crystal; space group; method; remark; magnetic moment [Bohr magnetons per atom]
Eu2 Ge3 Zn1; P6_3/mmc; r2SCAN; the magnetic order is undecided; 0.0
Sc5 Si3; P6_3/mcm; r2SCAN; -; 0.0